formula  symmetry  theory  result
LaRhAl₄Si₂  P4/mmm, No. 123  phonons alone in PBEsol, at 300 K  mean free path of electrons at 300 K 7.3 nm
Zn₂NbOCl₆  C2/m, No. 12  r2SCAN+rVV10  computed least direct gap 1.08 eV